{"formula": "Pb2OSe", "sg": "Pnma", "xc": "r2SCAN meta-GGA", "calculated minimum vertical band gap in the presence of SOC [eV]": 1.46}